First-principles data

GeCrTe3 (space group #148), two-dimensional structure, 2-layer-thick film; r2SCAN+rVV10; E_vac − E_CBM: 4.6 eV
MgS2 (space group R-3m), (11-20) surface, 10.0 Å film; r2SCAN+D4; E_vac − E_CBM: 3.8 eV